First-principles data

Formula; Space group; Case; Theory; Remark; Result
NiCp adsorbed on Al/Ni-terminated NiAl(110) precovered with 2.1 I per nm²; -; slab cell with a surface area of 0.94 nm²; rev-vdW-DF2; -; "shortest Ni-Ni bond length at the adsorbate/surface interface 2.41 angstrom; shortest Ni–Al bond length between adsorbate and surface 2.46 angstrom; Ni–C bond distance in the adsorbate 2.11 angstrom; carbon–carbon bond length in the adsorbate 1.43 angstrom"
CHCH2CHC adsorbed on the Ru (0001) facet; -; -; rev-vdW-DF2; -; "shortest C–Ru bond length between adsorbate and surface 1.98 angstrom; shortest H–Ru bond length between adsorbate and surface 1.97 angstrom; largest C-C bond length inside the adsorbate 1.54 angstrom; maximum C-H bond length within the adsorbate 1.17 angstrom"
Mg-doped m-Hf0.5Zr0.5O2 (P21/c), 3.12 cat% Mg, with 1.56% compensating O vacancies; -; zero external stress, random alloy modelled by one Zr16Hf15MgO63 SQS; HSE06; -; "one third of the trace of the static dielectric tensor at fixed strain 17.9; smallest eigenvalue of the static ε_r tensor at zero strain change 15.2; intermediate principal static κ at fixed strain 18.5; largest principal static dielectric constant at fixed strain 19.9"
N_O defect in a-In-Ga-Zn-O with a cation ratio of In:Ga:Zn = 1:1:4; -; O site originally coordinated by two Ga at 1.84 and 1.88 Å and two Zn at 2.02 and 2.25 Å; DD-PBE0; "a learned potential made the glass; not checked against measurements, and a related check on crystals missed; one site in one model; includes a lasting rearrangement of the glass"; "E_c − ε(−/+) 1.09 eV; ε(−/+) − E_v 2.17 eV"
gas-phase dissociative electron attachment e⁻ + Rh(thd)(CO) → Rh(thd)⁻ + CO; -; thd: 2,2,6,6-tetramethyl-3,5-heptanedionato; PBE0-D3(BJ)//ωB97X-D3(BJ); "not checked against measurements; a ground state's spin is unsure"; thermochemical threshold at 0 K 1.71 eV
pair of bare Mo(110) and, as its reference, amorphous SiO2 with 4.1 OH/nm²; -; "initial uptake of tricarbonyl(trimethylenemethane)ruthenium after the inhibitor butanal (100 Pa; a full layer wherever it stays), at 10 Pa precursor"; transition-state theory on optB88-vdW//r2SCAN+rVV10 (no better than guessing on published processes); "r2SCAN+rVV10 missed its lab check on sticking probabilities; first steps on ideal surfaces, not a film's selectivity; one patch of a glass that a learned potential made; the limits are for a further step that takes 1 s or no time; the reference surface relaxed to a lower form; the slab has a lower form; this approach missed its lab check on selectivity; uptake on Mo(110) may be too high"; "lower limit of log10 of the uptake-rate ratio Mo(110)/SiO2 at 250 °C -28.5; lower limit of log10 of the uptake-rate ratio Mo(110)/SiO2 at 350 °C -24.1; upper estimate of log10 of the uptake rate on Mo(110) relative to SiO2 at 250 °C -26.2; upper estimate of log10 of the uptake rate on Mo(110) relative to SiO2 at 350 °C -20.2"
gaseous TiCl4(NCMe)⁻; -; doublet, in loosely held pieces, anion of: (acetonitrile)tetrachlorotitanium; ωB97X-D3(BJ); -; "Hirshfeld charge q(Ti) 0.27 e; per-atom Cl Hirshfeld charge -0.29 e; Hirshfeld atomic spin population of titanium 0.89; per-atom Cl Hirshfeld spin population 0.03"
hydroxylated rutile SnO2(110) with 4.7 terminal and 4.7 bridging OH groups per nm²; -; "reaction O-GaMe2* + H2O → O-GaMe(OH)* + CH4 (co-reactant's ligand exchange; following O-H* + GaMe3 → O-GaMe2* + CH4; the grafted Ga is bonded to one O and one OH of the surface), in-plane supercell area 1.29 nm²"; transition-state theory on ωB97M-V//r2SCAN+rVV10; "r2SCAN+rVV10 missed its lab check on barriers; sensitive to the slab's thickness"; "log10 of the rate in s⁻¹ per unoccupied site for gas-phase reactant at 1 Torr crossing the barrier at 100 °C -6.2; log10 of the rate in s⁻¹ per unoccupied site for gas-phase reactant at 1 Torr crossing the barrier at 200 °C -4.3; log10 of the rate in s⁻¹ per unoccupied site for gas-phase reactant at 1 Torr crossing the barrier at 300 °C -3.1; log10 of the rate in s⁻¹ per unoccupied site for gas-phase reactant at 1 Torr crossing the barrier at 400 °C -2.1; log10 of the surface reaction rate constant in s⁻¹, starting from the adsorbed state, at 100 °C -4.6; log10 of the surface reaction rate constant in s⁻¹, starting from the adsorbed state, at 200 °C -0.8"
LaCl3(10-10); -; reaction La(hfac)3* → La vacancy + La(hfac)3(g) at a top La atom (originally bonded to 8 Cl), 1.96 nm² cell; RPBE//r2SCAN+rVV10; "not checked against measurements; a state may be metastable"; desorption energy (E_des) of the etch product -1.02 eV
C; Fd3̄m; substitutional manganese impurity, net charge -1 per defect, number density 1 x 10^20/cm^3, scattering by free charge carriers excluded; PBEsol (partly with r2SCAN force constants) + T-matrix and Boltzmann transport; "the same calculation in r2SCAN missed its lab check on dopants that give free carriers; from a small supercell, whose images affect the defect strongly"; "lattice thermal conductivity at 300 K with defect scattering from the mass difference only 688 W/(m K); κ_lat at 300 K with the defect modeled as a pure force-constant perturbation 970 W/(m K)"
the gas-phase oxidative addition Ir(EtCp) + CH3OH → IrH(CH3O)(EtCp); -; -; transition-state theory with Eckart tunneling on PW6B95-D3(BJ)//ωB97X-D3(BJ); "the same calculation in ωB97M-V missed its lab check on rates; needs a change of spin, so may be far slower; overstated, as the saddle lies below the reactants; may be far slower at low pressure; strong spin-orbit coupling is left out"; "log10(k_∞/cm³ molecule⁻¹ s⁻¹) at 100 °C on the singlet surface -9.4; log10(k_∞/cm³ molecule⁻¹ s⁻¹) at 200 °C on the singlet surface -9.4; log10(k_∞/cm³ molecule⁻¹ s⁻¹) at 300 °C on the singlet surface -9.7; log10(k_∞/cm³ molecule⁻¹ s⁻¹) at 400 °C on the singlet surface -10.4"
fluorosilicate glass (SiOF) with 7 atomic percent fluorine (model composition Si36F8O68); -; reaction Si-F + HCl → Si-Cl + HF of one molecule with one Si-F bond, at one 1.58 Å bond picked for a low transition state, with the attacked Si bonded to F at 1.58, O at 1.60, O at 1.61 and O at 1.61 Å, and the leaving F to 1 Si, before the molecule comes; r2SCAN+rVV10; the glass is a bond-switching model; "q_Bader(attacked Si) 3.28 e; leaving F Bader charge -0.85 e"